Calculated properties

rev-vdW-DF2 predicts that Hf in place of one Rh atom 5.2 Å below the Rh(110) surface has a height of Hf above the clean surface's top atoms of -5.24 Å, a displacement of Hf from the lattice site of 0.02 Å, a distance from Hf to the nearest Rh of 2.68 Å, a Bader charge of Hf of 1.57 e and a largest displacement of a host atom of 0.10 Å.

rev-vdW-DF2 predicts that a single Hf-for-Al substitution 2.2 Å under the mixed Al–Ir termination of IrAl(110) has a height of Hf above the clean surface's top atoms of -2.14 Å, a displacement of Hf from the lattice site of 0.11 Å, a distance from Hf to the nearest Ir of 2.59 Å, a distance from Hf to the nearest Al of 2.97 Å, a Bader charge of Hf of 1.62 e and a largest displacement of a host atom of 0.19 Å.

rev-vdW-DF2 gives Hf in place of one Ni atom 0.3 Å below the Ni/Si-terminated NiSi(111) surface (axes b < a < c, Hf relaxes off the site) a height of Hf above the clean surface's top atoms of -0.33 Å, a displacement of Hf from the lattice site of 1.37 Å, a distance from Hf to the nearest Si of 2.60 Å, a distance from Hf to the nearest Ni of 2.82 Å, a Bader charge of Hf of 1.34 e and a largest displacement of a host atom of 1.12 Å.

rev-vdW-DF2 gives substitutional Hf on one Si site 0.5 Å below the Si-terminated (112) surface of tetragonal MoSi2 a height of Hf above the clean surface's top atoms of -0.35 Å, a displacement of Hf from the lattice site of 0.43 Å, a distance from Hf to the nearest Si of 2.56 Å, a distance from Hf to the nearest Mo of 2.77 Å, a Bader charge of Hf of 1.22 e and a largest displacement of a host atom of 0.53 Å.

rev-vdW-DF2 gives Hf-doped Ir(100) (one substitutional Hf in the topmost layer) (remark: the real surface reconstructs, unlike this one) a height of Hf above the clean surface's top atoms of 0.31 Å, a displacement of Hf from the lattice site of 0.31 Å, a distance from Hf to the nearest Ir of 2.80 Å, a Bader charge of Hf of 1.58 e and a largest displacement of a host atom of 0.05 Å.

rev-vdW-DF2 predicts that a single Hf dopant replacing a host atom 1.9 Å under the Pd(100) surface has a height of Hf above the clean surface's top atoms of -1.83 Å, a displacement of Hf from the lattice site of 0.10 Å, a distance from Hf to the nearest Pd of 2.73 Å, a Bader charge of Hf of 1.71 e and a largest displacement of a host atom of 0.06 Å.

rev-vdW-DF2 gives the Hf_Co defect 0.2 Å beneath the Al/Co-terminated (110) surface of CoAl a height of Hf above the clean surface's top atoms of 0.42 Å, a displacement of Hf from the lattice site of 0.62 Å, a distance from Hf to the nearest Al of 2.68 Å, a distance from Hf to the nearest Co of 2.76 Å, a Bader charge of Hf of 0.75 e and a largest displacement of a host atom of 0.24 Å.

rev-vdW-DF2 gives Hf-doped Cu(100) (one substitutional Hf in the topmost layer) a height of Hf above the clean surface's top atoms of 0.31 Å, a displacement of Hf from the lattice site of 0.31 Å, a distance from Hf to the nearest Cu of 2.62 Å, a Bader charge of Hf of 1.27 e and a largest displacement of a host atom of 0.07 Å.

rev-vdW-DF2 predicts that Hf in place of one Si atom 4.4 Å below the Si-terminated C54-TiSi2(111) surface (axes a < b < c) (remark: the clean surface is partly reconstructed) has a height of Hf above the clean surface's top atoms of -4.27 Å, a displacement of Hf from the lattice site of 0.12 Å, a distance from Hf to the nearest Si of 2.62 Å, a distance from Hf to the nearest Ti of 2.71 Å, a Bader charge of Hf of 0.86 e and a largest displacement of a host atom of 0.27 Å.

rev-vdW-DF2 predicts that substitutional Hf at the Pt site 1.0 Å below the Si-terminated PtSi(011) surface (axes b < a < c) has a height of Hf above the clean surface's top atoms of -0.40 Å, a displacement of Hf from the lattice site of 0.59 Å, a distance from Hf to the nearest Si of 2.58 Å, a distance from Hf to the nearest Pt of 2.78 Å, a Bader charge of Hf of 1.43 e and a largest displacement of a host atom of 0.30 Å.

rev-vdW-DF2 predicts that Hf in place of one Si atom 4.5 Å below the Si-terminated IrSi(011) surface (axes b < a < c) (remark: a whole plane shifted sideways, so it may depend on the slab's size) has a height of Hf above the clean surface's top atoms of -4.53 Å, a displacement of Hf from the lattice site of 0.65 Å, a distance from Hf to the nearest Ir of 2.53 Å, a distance from Hf to the nearest Si of 2.93 Å, a Bader charge of Hf of 1.63 e and a largest displacement of a host atom of 0.72 Å.

rev-vdW-DF2 gives Hf-doped stepped Mo(321) (one dopant atom on the Mo site 2.3 Å below the surface) a height of Hf above the clean surface's top atoms of -2.31 Å, a displacement of Hf from the lattice site of 0.02 Å, a distance from Hf to the nearest Mo of 2.68 Å, a Bader charge of Hf of 1.06 e and a largest displacement of a host atom of 0.21 Å.